When a 2D sheet of PbF4 (I4/mmm, #139) (1-layer slab) is calculated with LDA, the mean electron effective mass is 1.07 m_e.
When chalcopyrite CdGeAs2(110) (8.4-Å-thick slab) is calculated with HSE06+D3(BJ), the ionization energy is 5.35 eV.
When oxygen incorporated on the nitrogen sublattice (ON) (site 1 of 2) in beta-Si3N4 (P6_3/m, #176) (1 of 16 replaced) is calculated with PBEsol, the lattice constant a is 7.602 Å, the lattice constant c is 2.974 Å, the mean distance from the doped site to its 3 nearest neighbours is 1.809 Å and the change in volume per atom is 0.683 %.
When a 2D sheet of BN (P-6m2, #187) (5-layer-thick film) is calculated with rSCAN, the electron affinity is 1.20 eV. In the lab, BN (cubic, F-43m) shows an electron affinity of -0.3 eV.
When ordered Hf0.5Ti0.5N(110) (P4/mmm, #123) (4.4-Å-thick slab) is calculated with PBEsol, the work function is 2.69 eV.
We ran PBEsol on AuAg2 (P-3m1, #164) and found that its density of states within about 0.2 eV of the Fermi level is 0.278 states/eV per atom and its mean Fermi velocity is 12.76 10⁵ m/s.
When HfTa2Mo2WC6 (Pm, #6) is calculated with SCAN, the density of states within about 0.4 eV of the Fermi level is 0.372 states/eV per atom.
When a 2D sheet of SnPtS4 (P2/m, #10) (1-layer slab) is calculated with LDA, the calculated band gap is 1.11 eV.